formula	space group	system	method	result
hexagonal TiFeAs	P-62m	-	r²SCAN	rms Fermi velocity 1.78 10⁵ m/s; plasma frequency along the a axis 1.23 eV; plasma frequency ω_p along b 1.23 eV; plasma frequency along the c axis 2.41 eV
monoclinic Mg3In2S6	C2/m	-	GGA-PBEsol	D_calc 3.75 g cm⁻³; ΔE vs. competing phases 56 meV per atom
AgAlSnSe4	I-4	-	r²SCAN	D_calc 4.92 g cm⁻³; ΔE vs. competing phases 4 meV per atom; cohesive energy E_c 3.43 eV/atom
triclinic Ni6O7	P-1	-	r2SCAN+U	D_calc 6.22 g cm⁻³; ΔE vs. competing phases 56 meV per atom
rhombohedral Sc2GeTe4	R-3m	temperature: 300	derived from AMSET without the carriers' screening of phonons (r2SCAN's bands fitted to HSE06's, with spin-orbit coupling), and from the phonons' Boltzmann equation (r2SCAN+rVV10)	p-type zT_max at 600 K with κ_lat extrapolated from 300 K 0.44
monoclinic NbSbO5	C2/c	-	BSE on r2SCAN	O K-edge XLD 2.19 Mb; energy of the first O K-edge peak below the conduction band minimum (BSE) -0.2 eV
monoclinic Y2Zr2N3	C2/m	(101) surface plane	r²SCAN	E_vac − E_F 2.34 eV
spinel cadmium indium sulfide	-	-	AMSET (on r2SCAN's bands)	electron drift mobility in the photodiode 340.8 cm² V⁻¹ s⁻¹; μ_h (photodiode) 9.5 cm² V⁻¹ s⁻¹